Computed values

Compound & Space group & System & Functional & E_form [eV] \\
\hline
MnFe2Pd4Ni5 & P4mm & neutral Ni-on-Fe antisite (next to 4 Ni and 8 Pd), 48-atom cell, from the pure elements & SevenNet-0 (machine-learned potential) & 0.35 \\